First-principles data

AgCaAsO4 (Cmcm) was studied in r2SCAN, where its density-of-states mass of the electrons equals 0.39 mₑ, its electron mass in the lightest direction equals 0.30 mₑ, its electron mass in the heaviest direction equals 0.49 mₑ, its electrons' distance to the next band at their edge equals 2.92 eV, its density-of-states mass of the holes equals 4.12 mₑ and its hole mass in the lightest direction equals 0.99 mₑ.